Simulation summary

compound & symmetry & case & functional & remark & result & measured \\
\hline
EuSrO$_2$ & #10 & uniaxial [001] strain of +2.4% & HSEsol & - & net magnetic moment μ 1.75 μB/atom & - \\
PdCoOSe & #160 & - & PBEsol & without LO-TO splitting & highest-frequency Γ mode without LO–TO splitting 586 cm-1 & - \\
TiRuIr$_2$O$_8$ & #47 & - & PBE & - & DOS within ~0.4 eV of E$_F$ 0.523 states/eV per atom; isotropic shear modulus μ (Hill approximation) 99.11 GPa; aggregate Young's modulus Y (VRH) 262.8 GPa & - \\
BiSbS$_3$ & #5 & - & WC & - & ΔE$_f$ -0.37 eV per atom & - \\
ZnGeO2 & C2/m & at 4.5 GPa & rev-vdW-DF2 & - & longest Zn–X distance (X = first-shell neighbor) 2.223 Å; ΔV/V$_0$ -5.014 % & - \\
RuFe3Sn4 & R3 & - & PET-OMat-S (machine-learned potential) & - & average volume per atom 17.2 A^3/atom & - \\
Rh$_3$Si$_2$ & #164 & -2% equibiaxial strain in (0001) & r2SCAN & - & average volume per atom 13.6 A^3/atom & - \\
GaP & - & - & PBEsol & - & m$_e$* 0.31 m_0 & electron mass = 0.35 m_e (zincblende) \\
Tl2CoVF7 & Imma & - & PBE+U & - & lattice parameter a 7.814 Å; unit-cell parameter b 10.86 Å; unit-cell parameter c 8.473 Å & - \\
Ti2W2C3N & Fmm2 & - & MACE-MPA-0 (machine-learned potential) & - & bulk modulus 331 GPa & - \\
NiCuAl6 & P-6m2 & at 3 GPa & MACE-MPA-0 (machine-learned potential) & - & average volume per atom 14.6 A^3/atom & - \\
WSeTe & - & sheet, -2.4% biaxial strain in its plane & PBEsol & - & energy difference ΔE with respect to the unstrained lattice 16.40 meV/atom; mean in-plane 2D stress (positive = tensile) -3.496 N/m & - \\